Simulation summary

LaPrS2Cl2 (P4mm, #99), (1,1) superlattice; LDA+U+SOC; largest spin moment on one atom 1.842 μB; largest orbital moment on one atom, in size 3.165 μB
Am2O2BrCl (P4mm, #99), (1,1) superlattice; TM; largest spin moment on one atom 5.993 μB
MgMnMo2O8 (P-1, #2), (2,2) superlattice; r2SCAN0 (remark: not the ground state); largest spin moment on one atom 4.536 μB
Fe4RbKSe4 (P4/nmm, #129), (2,2) superlattice; hybrid DFT (HSE06); largest spin moment on one atom 3.267 μB
Cs2NiRhS4 (P2/c), 2 + 2 superlattice; hybrid DFT (HSE06); largest spin moment on one atom 1.245 μB
SrCaVO3 (P2/c, #13), (2,2) superlattice; DFT-PBEsol (remark: not the ground state); largest spin moment on one atom 2.206 μB
MnSeS (P3m1, #156), (1,1) superlattice; hybrid DFT (HSE06); largest spin moment on one atom 3.629 μB
KGdS2 (R-3m, #166); PBEsol+SOC; largest spin moment on one atom 6.735 μB; largest orbital moment on one atom, in size 0.031 μB